DFT results

wurtzite zinc oxide, defect pair of a substitutional nitrogen impurity at the oxygen site and a substitutional silver impurity at the zinc site, charge +2, C1 but nearly Cs symmetry, local vibrational mode: the only one, mainly a stretch of O-N; RPBE at r2SCAN's lattice (remark: its lab check passed, but had no case like this); harmonic wavenumber: 1339 cm-1
hydroxylated monoclinic HfO2(-111), with 2.3 terminal OH and 2.3 bridging OH per nm², band of the O-H stretch of hydrogen-bonded OH bonded to two Hf (one mode per cell) at the reacting site after the step O-H* + HfCp2Cl2 → O-Hf(C5H5)2Cl* + HCl, 1.3 nm² cell; r2SCAN+rVV10 (remark: such values missed their lab check in r2SCAN+rVV10; the product may have lower forms); harmonic wavenumber: 3418 cm-1; harmonic wavenumber with D in place of H: 2490 cm-1
α-cristobalite SiO2(101) with 4.9 single silanols per nm², band of the bend of OH bonded to Si (mixed with the Si-O stretch of OH bonded to Si; motion of the slab's own bonds; the 3rd highest in wavenumber of 3 such; one mode per cell) at the reacting site after the step Ta-O-H* + HfCl4 → Ta-O-HfCl3* + HCl (earlier: TaCl5 binds at O-H and loses Cl as HCl, then H2O replaces the grafted group's Cl with OH, releasing HCl (four times)), 1.6 nm² cell; r2SCAN+rVV10 (remark: such values missed their lab check in r2SCAN+rVV10; the product may have lower forms); harmonic wavenumber: 867 cm-1
cubic gallium arsenide, defect pair of a substitutional nitrogen impurity at the arsenic site and gallium on the arsenic site, charge -1, Cs symmetry, local vibrational mode: the 2nd highest of 3; RPBE at r2SCAN's lattice (remark: the cell may be too small); harmonic wavenumber (64-site cell, one k-point): 437 cm-1
pristine rutile TiO2(110) surface, band of the Mo-O stretch of O bonded to Mo (one mode per cell) at the reacting site after the step MoO2Cl2 → MoO2Cl* + Cl*, cell covering 1.1 square nanometres; r2SCAN+rVV10 (remark: such values missed their lab check in r2SCAN+rVV10; the product may have lower forms); harmonic wavenumber: 1038 cm-1
2×1-reconstructed (100) face of silicon with one hydrogen atom chemisorbed on every dimer atom, band of the skeletal bend at CH bonded to two C and Hf (mixed with the antisymmetric Hf-C stretch of CH bonded to two C and Hf; skeletal bend at C bonded to three C and Hf; the 3rd highest in wavenumber of 3 such; one mode per cell) at the reacting site after the step Si-H* + Hf(MeCp)2Me(OMe) → Si-Hf(MeCp)2(OMe)* + CH4, cell covering 1.2 square nanometres; rev-vdW-DF2 (remark: the product may have lower forms); harmonic wavenumber: 357 cm-1
adsorbate-free AlN(10-10), band of the antisymmetric N-C stretch of CH3 bonded to N (mixed with the rock of CH3 bonded to N; the 2nd highest in wavenumber of 3 such; one mode per cell) at the reacting site after the step Hf(NMe2)4 → Hf(NMe2)3* + NMe2*, cell covering 0.9 square nanometres; rev-vdW-DF2 (remark: the product may have lower forms); harmonic wavenumber: 1110 cm-1
cubic scandium oxide in Ia-3, defect pair of an interstitial hydrogen atom and a vacant scandium site, charge -2, C1 symmetry, local vibrational mode: the 2nd highest of 3, a bend or wag of H across its bond to O; RPBE at r2SCAN's lattice; harmonic wavenumber: 944 cm-1
4H-silicon carbide, defect pair of an interstitial oxygen atom and a substitutional magnesium impurity at the silicon site, 4H polytype, charge -1, Cs symmetry, local vibrational mode: the 2nd highest of 2, mostly of atoms other than the defect's O; r²SCAN; harmonic wavenumber: 1014 cm-1; harmonic wavenumber (¹³C in place of ¹²C at a C 1.36 Å from the defect's O): 984 cm-1
2H-tungsten diselenide, defect pair of a substitutional nitrogen impurity at the selenium site and a substitutional nitrogen impurity at the selenium site, 2H polytype, at the measured lattice, charge 0, Cs symmetry, local vibrational mode: the highest of 8, shared by the defect's N and N; GGA-PBEsol; harmonic wavenumber: 603 cm-1
amorphous Si3N4 with 4.3 NH2 and 4.3 NH per nm², band of the Si-N stretch of NH2 bonded to Si (the lower in wavenumber of 2 such; one mode per cell) at the reacting site after the step N-H* + HfCl4 → N-HfCl3* + HCl, 1.2 nm² cell; GGA-PBEsol (remark: such values missed their lab check in r2SCAN+rVV10; one small patch, and a learned potential made the glass; the product may have lower forms); harmonic wavenumber: 785 cm-1
otherwise H-covered Si0.25Ge0.75(001)-2×1, band of the twist of BH2 bonded to two Si (mixed with the wag of H bonded to B and Si; one mode per cell) at the reacting site after the step B2H6(g) → BH3* + BH3(g) (at the two atoms of one dimer (bare Si and bare Si)), 2.5 nm² cell; GGA-PBEsol (remark: the product may have lower forms); harmonic wavenumber: 891 cm-1
cubic indium phosphide in F-43m, defect pair of an interstitial hydrogen atom and a substitutional boron impurity at the indium site, charge +1, C3v symmetry, local vibrational mode: the 8th highest of 10, in a phonon gap; r²SCAN (remark: its lab check passed, but had no case like this); harmonic wavenumber: 242 cm-1; harmonic wavenumber (¹⁰B in place of ¹¹B at the defect's B): 244 cm-1
amorphous InGaZnO4 surface with 6.9 OH groups per nm², band of the symmetric Mo-O stretch of O bonded to Ga and Mo (mixed with the Ga-O stretch of O bonded to Ga and Mo; one mode per cell) at the reacting site after the step O-H* + O-MoO2Cl* → (O)2MoO2* + HCl (earlier: MoO2Cl2 binds at O-H and loses Cl as HCl), cell covering 1.2 square nanometres; r2SCAN+rVV10 (remark: such values missed their lab check in r2SCAN+rVV10; one small patch, and a learned potential made the glass; the product may have lower forms); harmonic wavenumber: 828 cm-1; harmonic wavenumber with D in place of H: 835 cm-1
cubic yttrium oxide, defect pair of a substitutional silicon impurity at the yttrium site and a substitutional hafnium impurity at the yttrium site, charge -1, C1 symmetry, local vibrational mode: the highest of 2 found about its light atoms, mainly a stretch of O-Si; r²SCAN (remark: its lab check passed, but had no case like this); harmonic wavenumber: 754 cm-1; harmonic wavenumber (³⁰Si in place of ²⁸Si at the defect's Si): 748 cm-1; harmonic wavenumber (¹⁸O in place of ¹⁶O at an O 1.71 Å from the defect's Si): 729 cm-1
bare W(110), band of the Mo-Cl stretch of Cl bonded to Mo and W (mixed with the Mo-Cl stretch of Cl bonded to Mo and two W; one mode per cell) at the reacting site before the step MoCl3* → MoCl2* + Cl* (earlier: MoCl5 dissociates at its bond to Cl, then the fragment gives Cl to the face), 1.1 nm² cell; GGA-PBEsol (remark: such values missed their lab check in r2SCAN+rVV10; one Cl had left the Mo atom beforehand, which the equation doesn't show); harmonic wavenumber: 310 cm-1